Calculated properties

formula & space group & case & theory & remark & result \\
\hline
Sn4GeSSe9 & Cm & sheet, 1 layer & optB88-vdW & doubtful: it includes the strain energy of another functional's geometry & formation energy from the elements -0.16 eV atom⁻¹ \\
BiClF$_2$ & Cmcm & (001) surface, thickness t = 7.2 Å & GGA-PBEsol & - & VBM depth below vacuum 7.88 eV \\
NbW$_4$ intermetallic & C2/m & (100) surface, thickness t = 6.5 Å & HSE03 & - & work function 4.33 eV \\
lithium copper titanium sulfide (Li$_2$Cu$_2$TiS$_4$) & I-42m & neutral missing S atom, 36-atom supercell, referenced to the pure elements & MACE-MPA-0+D3(BJ) (machine-learned potential) & - & E$_{form}$ 4.22 eV \\